We ran r2SCAN on a Pb_In center (site 1 of 3) in In3Ga3As2Sb4 (P3m1) (1 out of 9) and found that its lattice constant a is 4.385 angstrom, its cell length c is 21.75 angstrom, its mean distance between the dopant and its 4 nearest neighbours is 2.897 angstrom and its lattice volume change on a per-atom basis is 1.166 %.
We ran r2SCAN on La4SbSe3 (Pmmm) and found that its lattice constant a is 4.407 angstrom, its lattice parameter b is 6.236 angstrom and its cell length c is 8.800 angstrom.
When Zr11ScNb2Rh10 (Cm) is calculated with r2SCAN, the lattice constant a is 8.142 angstrom, the lattice parameter b is 13.80 angstrom and the cell length c is 8.141 angstrom.
We ran r2SCAN on AgCuAu2Sn2 (Cmme) and found that its lattice constant a is 5.855 angstrom, its lattice parameter b is 13.29 angstrom, its cell length c is 5.952 angstrom, its density ρ is 11.52 g/cc, its average nearest-neighbor distance ⟨d_NN⟩ is 2.730 angstrom and its minimum interatomic distance is 2.693 angstrom.
When Rb2Ag2SeTe (P-6m2) is calculated with r2SCAN, the lattice constant a is 4.704 angstrom and the cell length c is 10.06 angstrom.
When K2Pb2Ge2O7 (P-3) is calculated with r2SCAN, the lattice constant a is 5.785 angstrom and the cell length c is 7.916 angstrom.
We ran r2SCAN on a Sb_Ti center in Rb2Cu2TiS4 (P4_2/mcm) (1 out of 4) and found that its lattice constant a is 5.639 angstrom, its cell length c is 13.29 angstrom, its mean distance between the dopant and its 4 nearest neighbours is 2.509 angstrom and its lattice volume change on a per-atom basis is 1.710 %.
When MoPtNi2 (I4/mmm) is calculated with r2SCAN, the lattice constant a is 3.743 angstrom and the cell length c is 7.344 angstrom.
When La3NiIn5 (P31m) is calculated with r2SCAN, the lattice constant a is 7.691 angstrom and the cell length c is 4.660 angstrom.
When a Pd_Co center in PuCo2Si2 (Fmmm) (1 out of 12) is calculated with PBEsol, the lattice constant a is 5.406 angstrom, the lattice parameter b is 5.417 angstrom, the cell length c is 9.808 angstrom, the mean distance between the dopant and its 4 nearest neighbours is 2.371 angstrom and the lattice volume change on a per-atom basis is 1.365 %.
When Pt3PdNi4 (P4mm) is calculated with PBEsol, the lattice constant a is 2.682 angstrom, the cell length c is 14.21 angstrom, the density ρ is 15.05 g/cc, the average nearest-neighbor distance ⟨d_NN⟩ is 2.551 angstrom and the minimum interatomic distance is 2.416 angstrom.
When a Cu_Pd center in Na2PdNiO4 (P2/m) (16.7% Cu-doped) is calculated with r2SCAN, the lattice constant a is 5.302 angstrom, the lattice parameter b is 3.027 angstrom, the cell length c is 5.506 angstrom, the mean distance between the dopant and its 6 nearest neighbours is 2.040 angstrom and the lattice volume change on a per-atom basis is -1.026 %.